First-principles data

With r²SCAN, we obtain for NiInGe [Cmce] a magnetization M of 0.00 μB/atom.